With PET-OMat-S (machine-learned potential), we obtain for rhombohedral ordered Mg0.5Zn0.5Se (No. 166) a heat of formation of -0.80 eV atom⁻¹.